ordered TiSi0.5Ge0.5 in Pmmm, Ti(Si)× defect, biaxially strained by -1.2% in the (100) plane (ordered-cell indices), supercell of 32 atoms, chemical potentials of the pure elements / r²SCAN (remark: doubtful: it includes the strain energy of another functional's geometry) / formation energy: 0.51 eV
TaSnSe4 (tantalum tin selenide) in P-3m1, V(Sn)× defect, 24-atom cell, μ_i = μ_i(pure element) / LDA (remark: doubtful: it includes the strain energy of another functional's geometry) / formation energy: 3.84 eV
marcasite-type As2Ru, O(i)× defect, supercell size: 24 atoms, chemical potential limit: Ru-rich / SCAN (remark: doubtful: it includes the strain energy of another functional's geometry) / formation energy: 0.55 eV
Ca3PbF8 (calcium lead fluoride) in P4/mmm, F(i)× defect, 24-atom cell, μ_i = μ_i(pure element) / AM05 (remark: doubtful: it includes the strain energy of another functional's geometry) / formation energy: -0.24 eV